DFT results

| Formula | System | Theory | Remark | Result |
|---|---|---|---|---|
| amorphous oxide of In and Ga in the atomic ratio 1:2 | O atom (neighbours Ga at 1.87 Å (which has 4 O), In at 2.08 Å (5 O), In at 2.11 Å (5 O)), no defects, quench #8, broadening = 1 eV, energy calibrated to expt. ZnO peak | r²SCAN with half a core hole | not checked against measurements; a learned potential made the glass | peak cross-section of the O K-edge absorption (1st of 5 peaks) 0.74 Mb; peak cross-section of the O K-edge absorption (2nd of 5 peaks) 1.06 Mb; peak cross-section of the O K-edge absorption (3rd of 5 peaks) 1.05 Mb; peak cross-section of the O K-edge absorption (4th of 5 peaks) 0.82 Mb; peak cross-section of the O K-edge absorption (5th of 5 peaks) 0.43 Mb |
| amorphous multicomponent oxide with In, Ga and Zn cations in a mole ratio of 1:1:2 | O atom (neighbours Ga at 1.82 Å (which has 4 O), Ga at 1.86 Å (4 O), Zn at 2.03 Å (4 O)), no defects, quench #5, broadening = 1 eV, energy calibrated to expt. ZnO peak | LAK with a full core hole on r²SCAN geometries | not checked against measurements; a learned potential made the glass | peak cross-section of the O K-edge absorption (1st of 2 peaks) 1.33 Mb; peak cross-section of the O K-edge absorption (2nd of 2 peaks) 0.42 Mb |
| amorphous In-Ga oxide (In:Ga = 2:1) | O atom (of a hydroxyl; neighbours Ga at 1.86 Å (which has 5 O), In at 2.16 Å (5 O); H at 1.026 Å; 1.03 Å from the defect) at interstitial H (charge +1; as a hydroxyl; nearest metals In at 2.3 Å, Ga at 2.4 Å, Ga at 2.7 Å, In at 3.0 Å and In at 3.2 Å), 1 eV broadening, energy scale calibrated to ZnO's measured peak | r²SCAN with a full core hole | not checked against measurements; a learned potential made the glass | peak cross-section of the O K-edge absorption (1st of 2 peaks) 0.70 Mb; peak cross-section of the O K-edge absorption (2nd of 2 peaks) 1.57 Mb |
| amorphous In-Ga-Zn oxide (In:Ga:Zn = 4:2:3) | O atom (neighbours Ga at 1.84 Å (which has 4 O), Ga at 1.86 Å (4 O), In at 2.12 Å (6 O)), defect-free, quenched sample 5, 1 eV broadening, energy scale calibrated to ZnO's measured peak | r²SCAN with a full core hole | not checked against measurements; a learned potential made the glass | peak cross-section of the O K-edge absorption (1st of 2 peaks) 0.77 Mb; peak cross-section of the O K-edge absorption (2nd of 2 peaks) 1.11 Mb |
| amorphous oxide of Ga and Zn in the atomic ratio 1:5 | O atom (neighbours Ga at 1.83 Å (which has 4 O), Zn at 1.92 Å (4 O), Zn at 2.01 Å (4 O)), no defects, quench #5, broadening = 1 eV, energy calibrated to expt. ZnO peak | r²SCAN with a full core hole | not checked against measurements; a learned potential made the glass | peak cross-section of the O K-edge absorption (1st of 2 peaks) 1.22 Mb; peak cross-section of the O K-edge absorption (2nd of 2 peaks) 0.45 Mb |
| amorphous oxide of In and Zn in the atomic ratio 1:5 | O atom (neighbours Zn at 1.92 Å (which has 4 O), Zn at 1.99 Å (5 O), Zn at 2.09 Å (5 O), Zn at 2.12 Å (5 O)), no defects, quench #1, broadening = 1 eV, energy calibrated to expt. ZnO peak | r²SCAN with half a core hole | not checked against measurements; a learned potential made the glass | peak cross-section of the O K-edge absorption (1st of 3 peaks) 1.09 Mb; peak cross-section of the O K-edge absorption (2nd of 3 peaks) 1.11 Mb; peak cross-section of the O K-edge absorption (3rd of 3 peaks) 0.49 Mb |
| amorphous In-Ga-Zn oxide (In:Ga:Zn = 2:1:3) | O atom (neighbours Zn at 1.98 Å (which has 4 O), Zn at 1.98 Å (4 O), Zn at 2.09 Å (4 O), In at 2.10 Å (5 O); 2.54 Å from the defect) at an O vacancy (charge +2; the missing O was bonded to 1 In, 1 Ga and 2 Zn; nearest metals Zn at 2.1 Å, Zn at 2.3 Å, In at 2.4 Å, Ga at 2.4 Å and Zn at 3.3 Å), 1 eV broadening, energy scale calibrated to ZnO's measured peak | r²SCAN with half a core hole | not checked against measurements; a learned potential made the glass | peak cross-section of the O K-edge absorption (1st of 3 peaks) 1.18 Mb; peak cross-section of the O K-edge absorption (2nd of 3 peaks) 0.95 Mb; peak cross-section of the O K-edge absorption (3rd of 3 peaks) 0.62 Mb |
| amorphous In-Zn oxide (In:Zn = 5:1) | O atom (neighbours In at 2.11 Å (which has 5 O), In at 2.12 Å (5 O), In at 2.23 Å (6 O), In at 2.27 Å (6 O); 3.8 Å from the defect) at an O vacancy (charge +2; the missing O was bonded to 3 In; nearest metals In at 1.9 Å, In at 2.1 Å, In at 3.0 Å, In at 3.6 Å and In at 3.7 Å), 1 eV broadening, energy scale calibrated to ZnO's measured peak | LAK with a full core hole on r²SCAN geometries | not checked against measurements; a learned potential made the glass; includes a lasting rearrangement of the glass | peak cross-section of the O K-edge absorption (1st of 3 peaks) 1.00 Mb; peak cross-section of the O K-edge absorption (2nd of 3 peaks) 0.69 Mb; peak cross-section of the O K-edge absorption (3rd of 3 peaks) 0.42 Mb |
| amorphous multicomponent oxide with In, Ga and Zn cations in a mole ratio of 1:3:2 | O atom (neighbours Zn at 1.92 Å (which has 4 O), Zn at 2.03 Å (4 O), In at 2.05 Å (4 O)), no defects, quench #7, broadening = 1 eV, energy calibrated to expt. ZnO peak | r²SCAN with a full core hole | not checked against measurements; a learned potential made the glass | peak cross-section of the O K-edge absorption (1st of 3 peaks) 0.96 Mb; peak cross-section of the O K-edge absorption (2nd of 3 peaks) 0.90 Mb; peak cross-section of the O K-edge absorption (3rd of 3 peaks) 0.37 Mb |
| amorphous multicomponent oxide with In, Ga and Zn cations in a mole ratio of 1:1:4 | O atom (neighbours Ga at 1.90 Å (which has 4 O), Ga at 1.93 Å (4 O), Zn at 2.04 Å (4 O), In at 2.33 Å (5 O); 3.16 Å from the defect) at an O vacancy (charge 0; the missing O was bonded to 2 In and 2 Zn; nearest metals In at 1.5 Å, Zn at 1.8 Å, Zn at 2.2 Å, Ga at 3.0 Å and In at 3.1 Å), 1 eV line broadening, absolute energy scale set by the measured peak of ZnO | r²SCAN with a full core hole | not checked against measurements; a learned potential made the glass | peak cross-section of the O K-edge absorption (1st of 2 peaks) 1.15 Mb; peak cross-section of the O K-edge absorption (2nd of 2 peaks) 0.86 Mb |
| amorphous multicomponent oxide with In, Ga and Zn cations in a mole ratio of 1:4:1 | O atom (of a hydroxyl; neighbours Ga at 1.87 Å (which has 4 O), In at 2.24 Å (6 O), Zn at 2.49 Å (4 O); H at 0.973 Å; 0.97 Å from the defect) at interstitial H (charge +1; as a hydroxyl; nearest metals Ga at 2.3 Å, Ga at 2.6 Å, In at 2.7 Å, Zn at 3.0 Å and Ga at 3.2 Å), 1 eV line broadening, absolute energy scale set by the measured peak of ZnO | r²SCAN with half a core hole | not checked against measurements; a learned potential made the glass | peak cross-section of the O K-edge absorption (1st of 2 peaks) 1.20 Mb; peak cross-section of the O K-edge absorption (2nd of 2 peaks) 1.32 Mb |
| amorphous oxide of In and Zn in the atomic ratio 2:1 | O atom (neighbours In at 2.21 Å (which has 5 O), In at 2.29 Å (5 O), In at 2.31 Å (5 O), In at 2.39 Å (5 O); 1.84 Å from the defect) at an O vacancy (charge +2; the missing O was bonded to 4 In and 1 Zn; nearest metals In at 2.3 Å, In at 2.3 Å, Zn at 2.4 Å, In at 2.4 Å and In at 2.5 Å), 1 eV line broadening, absolute energy scale set by the measured peak of ZnO | LAK with a full core hole on r²SCAN geometries | not checked against measurements; a learned potential made the glass | peak cross-section of the O K-edge absorption (1st of 3 peaks) 1.07 Mb; peak cross-section of the O K-edge absorption (2nd of 3 peaks) 0.73 Mb; peak cross-section of the O K-edge absorption (3rd of 3 peaks) 0.37 Mb |
| amorphous multicomponent oxide with In, Ga and Zn cations in a mole ratio of 2:3:1 | O atom (neighbours Ga at 1.96 Å (which has 5 O), In at 2.10 Å (6 O), In at 2.28 Å (6 O), In at 2.37 Å (6 O)), no defects, quench #3, broadening = 1 eV, energy calibrated to expt. ZnO peak | r²SCAN with half a core hole | not checked against measurements; a learned potential made the glass | peak cross-section of the O K-edge absorption (1st of 2 peaks) 1.05 Mb; peak cross-section of the O K-edge absorption (2nd of 2 peaks) 1.14 Mb |
| amorphous In-Ga-Zn oxide (In:Ga:Zn = 2:1:2) | O atom (neighbours Zn at 1.97 Å (which has 4 O), Zn at 2.09 Å (5 O), In at 2.10 Å (5 O), In at 2.18 Å (6 O)), defect-free, quenched sample 7, 1 eV broadening, energy scale calibrated to ZnO's measured peak | r²SCAN with half a core hole | not checked against measurements; a learned potential made the glass | peak cross-section of the O K-edge absorption (1st of 2 peaks) 1.01 Mb; peak cross-section of the O K-edge absorption (2nd of 2 peaks) 0.85 Mb |
| amorphous multicomponent oxide with In, Ga and Zn cations in a mole ratio of 4:1:1 | O atom (neighbours In at 2.03 Å (which has 5 O), In at 2.12 Å (5 O), In at 2.17 Å (5 O); 2.7 Å from the defect) at an O vacancy (charge 0; the missing O was bonded to 3 In; nearest metals In at 1.7 Å, In at 2.1 Å, In at 2.5 Å, In at 3.1 Å and In at 3.1 Å), 1 eV line broadening, absolute energy scale set by the measured peak of ZnO | r²SCAN with a full core hole | not checked against measurements; a learned potential made the glass; it may ionize in a larger cell | peak cross-section of the O K-edge absorption (1st of 4 peaks) 0.92 Mb; peak cross-section of the O K-edge absorption (2nd of 4 peaks) 0.72 Mb; peak cross-section of the O K-edge absorption (3rd of 4 peaks) 0.75 Mb; peak cross-section of the O K-edge absorption (4th of 4 peaks) 0.48 Mb |
| amorphous multicomponent oxide with In, Ga and Zn cations in a mole ratio of 3:1:1 | O atom (neighbours Ga at 1.89 Å (which has 4 O), In at 2.17 Å (6 O), In at 2.20 Å (6 O), In at 2.29 Å (5 O)), no defects, quench #6, broadening = 1 eV, energy calibrated to expt. ZnO peak | r²SCAN with half a core hole | not checked against measurements; a learned potential made the glass | peak cross-section of the O K-edge absorption (1st of 3 peaks) 0.88 Mb; peak cross-section of the O K-edge absorption (2nd of 3 peaks) 1.14 Mb; peak cross-section of the O K-edge absorption (3rd of 3 peaks) 0.57 Mb |